Computed values

DFT-PBE predicts that monoclinic MnRb$_{3}$O$_{4}$ (P2$_{1}$/m) has a total magnetic moment per atom of 0.00 Bohr magnetons per atom.

r2SCAN+rVV10 gives tetragonal Fe$_{2}$AgNaSe$_{4}$ (I-4) a total magnetic moment per atom of 0.00 Bohr magnetons per atom.